DFT results

(100)-oriented orthorhombic ruthenium diboride surface, film thickness 8.6 Å / BLYP / density of states N(E) averaged over approximately E_F ± 0.2 eV: 0.296 states/eV per atom
KLi4NbO5 (P-1), neutral lithium-on-niobium antisite defect, 44-atom host supercell / r2SCAN / M_tot per cell: 4 μ_B / highest spin moment of any atom: 0.743 μ_B
diiron arsenide (Fe2As) (P4/nmm), (001) face, film thickness 5.8 Å / PBEsol / E_surf: 1.01 J m⁻²
(100)-oriented monoclinic InGaO3 surface (C2/m), film thickness 19.1 Å / PBEsol / E_surf: 0.50 J m⁻²
2H-tungsten ditelluride, sheet, number of layers: 3 / HSE06 / CBM depth below vacuum: 3.60 eV
CoTe2 (P-3m1), sheet, 1 layer / LDA (VWN) / density of states N(E) averaged over approximately E_F ± 0.2 eV: 0.649 states/eV per atom
(11-20)-oriented Hf2Zr2N3 surface (R3m), film thickness 6.4 Å / r2SCAN / calculated E_gap: 0.00 eV
(110)-oriented Ca2Ti2MnO8 surface (C2/m), film thickness 5.2 Å / PBEsol / highest spin moment of any atom: 2.374 μ_B
CrMnP2S6 (C2), sheet, 1 layer / LDA / magnetic moment: 0.70 μB per atom
HfSSe (P3m1), sheet, number of layers: 5 / PBE0@PBE (remark: doubtful: the k-mesh, or the interpolation on it, may be too coarse) / CBM depth below vacuum: 4.40 eV
(11-20)-oriented FeNi surface (P-6m2), film thickness 5.0 Å / vdW-DF-C09 (remark: doubtful: it includes the strain energy of another functional's geometry) / E_surf: 3.07 J m⁻²
HgIn, (11-20) film, t ≈ 7 Å, outermost Hg atoms replaced with Tl / PBE (remark: doubtful) / density of states N(E) averaged over approximately E_F ± 0.2 eV: 0.521 states/eV per atom